We ran HISS on Hf2VCN2 (space group Imm2, No. 44) (remark: not the ground state; doubtful) and found that its theoretical band-gap energy is 0.00 eV. We ran PET-MAD-S 1.6 (machine-learned potential) on MoWGe2Si2 (space group C2/m) and found that its lowest Γ-point phonon frequency excluding acoustic modes (imaginary reported as negative) is 146.3 1/cm. When CaC2 (calcium carbide) (space group C2/c, No. 15) (cell parameters taken from SrC2) is calculated with HSE, the theoretical band-gap energy is 3.82 eV. When Pb2Sn2HgS5 (space group Cm) (+0.75% biaxial strain in the (010) plane) is calculated with WC, the theoretical band-gap energy is 0.55 eV. We ran MS0 on intermetallic CaMgAl2 (space group Fm-3m, No. 225) and found that its V/N is 22.1 Å³ per atom. When Cs4Cd2Se3S (space group Cm, No. 8) is calculated with MACE-MPA-0 (machine-learned potential), the Voigt–Reuss–Hill shear modulus is 5.94 GPa, the Hill Young's modulus EH is 15.85 GPa, the highest zone-center phonon frequency of the computed cell is 224.7 1/cm, the energy relative to the composition-weighted average of Cs2CdS2 and Cs2CdSe2 in their Ibam forms is -1.252 meV atom⁻¹, the polycrystalline Poisson's ratio ν (Hill average) is 0.333 and the polycrystalline longitudinal elastic wave velocity vl is 2.335 km/s. We ran r²SCAN on RbKAgSb (rubidium potassium silver antimonide) (space group Ama2, No. 40) and found that its formation energy is -0.49 eV/atom. When TiV2SiC4 (space group P3m1, No. 156) (cell parameters taken from TiMo2SiC4) is calculated with r²SCAN, the density of states N(E) averaged over approximately EF ± 0.2 eV is 0.451 states/eV per atom.